Computed values

crystal & symmetry & case & method & remark & result & expt. \\
\hline
MnFePd3Ni3 & P4mm & -1.5% biaxial strain in the (001) plane, other dimensions held & r2SCAN+rVV10 & - & mean density of states in a window of roughly ±0.2 eV centred on E$_F$ 0.496 states/eV per atom; spin polarisation in the vicinity of the Fermi level -42.64 %; largest on-site spin moment 3.906 μ_B & - \\
rhombohedral ZrVN$_2$ & R$\bar{3}$m & - & r2SCAN & - & mean density of states in a window of roughly ±0.2 eV centred on E$_F$ 0.490 states/eV per atom; mean carrier speed at the Fermi energy 4.241 10⁵ m/s & - \\
orthorhombic MgPbSn & Fmmm & on the lattice of AgPbSn & LDA (VWN) & - & mean density of states in a window of roughly ±0.2 eV centred on E$_F$ 0.453 states/eV per atom & - \\
monoclinic ordered NiGe$_{0.25}$Si$_{0.75}$ & Pm & +1.12% shear strain between [001] and [100] & PBE & - & mean density of states in a window of roughly ±0.2 eV centred on E$_F$ 0.298 states/eV per atom; E(ε) − E(0) 0.620 meV per atom; shear stress τ 1.393 GPa & - \\
CaZrAs2Si2 & Imm2 & - & PBE & - & mean density of states in a window of roughly ±0.2 eV centred on E$_F$ 0.495 states/eV per atom & - \\
orthorhombic TiNiSi$_2$ & Pmn2$_1$ & - & PBEsol & - & mean density of states in a window of roughly ±0.2 eV centred on E$_F$ 0.360 states/eV per atom & - \\
WNbSi2 & Pmc21 & - & LAK & - & mean density of states in a window of roughly ±0.2 eV centred on E$_F$ 0.558 states/eV per atom & - \\
PbGeCTe & - & 2D slab, +2% biaxial strain in its plane & PBEsol & - & mean density of states in a window of roughly ±0.2 eV centred on E$_F$ 0.237 states/eV per atom; mean in-plane stress (σ$_{xx}$ + σ$_{yy}$)/2 (negative in compression) 4.464 N/m & - \\
trigonal NbCrCN & P3m1 & on the lattice of NbMoCN & PW91 & doubtful & mean density of states in a window of roughly ±0.2 eV centred on E$_F$ 0.557 states/eV per atom; mean carrier speed at the Fermi energy 2.152 10⁵ m/s & - \\
orthorhombic HfTi$_2$ZrSi$_4$ & Pmmm & on the lattice of HfTi2VSi4 & PBE & - & mean density of states in a window of roughly ±0.2 eV centred on E$_F$ 0.517 states/eV per atom & - \\
orthorhombic TaMoN$_2$ & Imm2 & - & LAK & - & mean density of states in a window of roughly ±0.2 eV centred on E$_F$ 0.344 states/eV per atom; mean carrier speed at the Fermi energy 4.852 10⁵ m/s & - \\
V2CP MAX phase & P63/mmc & - & r2SCAN & - & mean density of states in a window of roughly ±0.2 eV centred on E$_F$ 0.414 states/eV per atom & - \\
rhombohedral PtCu$_4$Al$_2$ & R3m & +0.8% uniaxial strain along [0001] & PBEsol & - & mean density of states in a window of roughly ±0.2 eV centred on E$_F$ 0.335 states/eV per atom; E(ε) − E(0) 0.335 meV per atom; uniaxial stress σ (positive in tension) 1.356 GPa & - \\
La2PbSnO6 & P4/mmm & - & r2SCAN & doubtful & mean density of states in a window of roughly ±0.2 eV centred on E$_F$ 0.608 states/eV per atom & - \\
trigonal Sn$_2$HgSeTe$_2$ & P$\bar{3}$m1 & - & WC & - & mean density of states in a window of roughly ±0.2 eV centred on E$_F$ 0.380 states/eV per atom & - \\
rhombohedral Nb$_4$CN$_3$ & R$\bar{3}$m & +1.5% shear strain between [0001] and [1-100] & PBE & - & mean density of states in a window of roughly ±0.2 eV centred on E$_F$ 0.422 states/eV per atom & - \\
tetragonal ordered AlP$_{0.5}$Sb$_{0.5}$ & P4/mmm & - & r2SCAN & - & mean density of states in a window of roughly ±0.2 eV centred on E$_F$ 0.477 states/eV per atom; mean carrier speed at the Fermi energy 5.899 10⁵ m/s & - \\
tetragonal Ba$_2$TaSnO$_6$ & P4/mmm & - & PBE & doubtful & mean density of states in a window of roughly ±0.2 eV centred on E$_F$ 0.065 states/eV per atom & - \\
orthorhombic ordered NiGe$_{0.5}$Si$_{0.5}$ & Pmn2$_1$ & -3.6% uniaxial strain along [100], other dimensions held & RPBE & - & mean density of states in a window of roughly ±0.2 eV centred on E$_F$ 0.318 states/eV per atom & - \\
monoclinic WMo$_2$ & C2/m & +2% biaxial strain in the (001) plane, other dimensions held & RPBE & - & mean density of states in a window of roughly ±0.2 eV centred on E$_F$ 0.549 states/eV per atom & - \\
NiAs-type MnAs & - & - & rVV10 & - & mean density of states in a window of roughly ±0.2 eV centred on E$_F$ 0.748 states/eV per atom; mean carrier speed at the Fermi energy 3.184 10⁵ m/s; spin polarisation in the vicinity of the Fermi level -20.37 %; largest on-site spin moment 2.798 μ_B & ordered moment = 3.5 μB (NiAs type, powder, for Mn, 130 K, magnetic form factor extrapolated to zero scattering vector, neutron diffraction) \\
trigonal TiNb$_2$MoN$_4$ & P3m1 & +0.5% biaxial strain in the (11-20) plane & optB88-vdW & - & mean density of states in a window of roughly ±0.2 eV centred on E$_F$ 0.401 states/eV per atom & - \\
Ti3Co2NiSi3 & Amm2 & - & r2SCAN & - & mean density of states in a window of roughly ±0.2 eV centred on E$_F$ 0.646 states/eV per atom & - \\
rhombohedral Pb$_5$C$_4$Ge & R3m & - & PBE+D3(BJ) & - & mean density of states in a window of roughly ±0.2 eV centred on E$_F$ 0.188 states/eV per atom & - \\
NbIr & P4/mmm & - & r2SCAN & - & mean density of states in a window of roughly ±0.2 eV centred on E$_F$ 0.768 states/eV per atom; mean carrier speed at the Fermi energy 6.462 10⁵ m/s & - \\
trigonal Ga$_2$NAs & P3m1 & - & PW91 & - & mean density of states in a window of roughly ±0.2 eV centred on E$_F$ 0.138 states/eV per atom & - \\
hexagonal TaC & P6$_3$mc & started as P63mc (form 2) & PBEsol & - & mean density of states in a window of roughly ±0.2 eV centred on E$_F$ 0.354 states/eV per atom; energy relative to the P3m1 phase -2.81 meV per atom & - \\
YSc2N3 & I4/mmm & -1.5% biaxial strain in the (110) plane & BLYP & - & mean density of states in a window of roughly ±0.2 eV centred on E$_F$ 0.015 states/eV per atom & - \\
Sn3C2Ge & P3m1 & - & LDA & - & mean density of states in a window of roughly ±0.2 eV centred on E$_F$ 0.198 states/eV per atom & - \\
fcc Fe & Fm$\bar{3}$m & - & r2SCAN & not the ground state & mean density of states in a window of roughly ±0.2 eV centred on E$_F$ 0.792 states/eV per atom; mean carrier speed at the Fermi energy 4.482 10⁵ m/s; spin polarisation in the vicinity of the Fermi level -66.95 %; largest on-site spin moment 2.904 μ_B & ordered moment = 0.7 μB (γ (fcc), for Fe, approximate, metastable γ-Fe at low temperature) \\
V3Fe3Ga2C2 & P-4m2 & - & PBE & - & mean density of states in a window of roughly ±0.2 eV centred on E$_F$ 0.861 states/eV per atom; spin polarisation in the vicinity of the Fermi level -29.28 %; largest on-site spin moment 1.741 μ_B & - \\
Sn3SiGe4 & P-43m & -0.8% biaxial strain in the (001) plane & r2SCAN & - & mean density of states in a window of roughly ±0.2 eV centred on E$_F$ 0.013 states/eV per atom & - \\